rev-vdW-DF2 gives Pd on Mo's site in free-standing monolayer 2H-MoSe2 (remark: such values missed their lab check) a transition level above valence band (+1/0) of 0.11 eV and a transition level below conduction band (0/-1) of 0.43 eV. r2SCAN+rVV10 gives initially bare Cu2O(111), after adsorbing 4.8 HBr per nm² (1.24 nm² cell) (remark: a rebuilt layer, which a real surface needn't reach; from a provisional projection) a mean ICOHP of the intact back bonds to Cu before the modification (surface O bonded to 1 H of the added atoms) of -3.27 eV and a mean ICOHP of the intact back bonds to Cu after the modification (surface O bonded to 1 H of the added atoms) of -2.61 eV. harmonic transition-state theory on r2SCAN+rVV10//rev-vdW-DF2 gives the reaction TiF2* + H* → TiF* + HF* on Si/Ti-terminated C54-TiSi2(131) (axes a < b < c) (remark: the same calculation in rev-vdW-DF2 missed its lab check on barriers) a log10 of the forward rate constant in s⁻¹ (200 °C, per site at unit coverages) of -15.9, a log10 of the forward rate constant in s⁻¹ (300 °C, per site at unit coverages) of -10.7, a log10 of the forward rate constant in s⁻¹ (400 °C, per site at unit coverages) of -7.1 and a log10 of the backward rate constant in s⁻¹ (300 °C, per site at unit coverages) of 9.8. r²SCAN predicts that the 11 O atoms (those within 4 Å of the defect) at interstitial H (charge -1; as H on metal; nearest metals Zn at 1.7 Å, Zn at 1.7 Å, Zn at 2.2 Å, Zn at 2.8 Å and Zn at 3.4 Å) in amorphous gallium zinc oxide with an atomic Ga:Zn ratio of 1:5 (remark: not checked against measurements; a learned potential made the glass; usually not the lowest form at this charge; without the cell's charged background, about 0.2 eV higher per unit of positive charge) has a mean initial-state O 1s binding-energy shift (relative to the same atoms without the defect) of -0.16 eV. PBEsol on r2SCAN geometries gives Sn on W's site in amorphous Ta40W35Si25 (mean over sites) (remark: not checked against measurements; a learned potential made the glass; only 2 sites gave a value) a substitution energy (against bulk Sn and bulk W) of 1.14 eV. HSE06 on r2SCAN geometries predicts that an O atom (bonded to 1 In and 2 Ga at 1.88 to 2.11 Å) in amorphous In-Ga oxide (In:Ga = 1:2) (defect-free, quenched sample 5) (remark: such values missed their lab check; a learned potential made the glass) has a quadrupole coupling C_Q of ¹⁷O of 4.59 MHz. ωB97X-D3(BJ) predicts that the reaction of MoHF5 with H2 to form MoH2F4 and HF in the gas phase (remark: a species has a lower, rearranged form) has a Mo-H distance (new bond in the first product) of 1.64 Å, a Mo-H Mayer bond order (new bond in the first product) of 0.93 and a Hirshfeld charge on the Mo in the first product of 0.96 e. r2SCAN+rVV10 predicts that Al 2-atom cluster supported on TiN(111) with a complete F layer occupying the next layer of N sites (lowest form found, unreacted with the surface) (remark: this method missed its lab check; the intact adatom is only metastable; rests on an intact structure that is metastable against reacting with the surface; an idealized termination) has a binding energy per atom against isolated adatoms (positive if bound) of 0.09 eV and an energy to detach one atom as an isolated adatom of 0.18 eV.